compound	space group	method	result
barium zinc oxide	P3_121	r2SCAN	density 5.80 g/cm³; energy above competing phases -11 meV/atom; cohesive energy 4.56 eV/atom
cubic Ag(110)/orthorhombic BaMgF4(010) interface	-	r2SCAN+rVV10	shortest distance across 2.42 Å; interface dipole 0.865 eV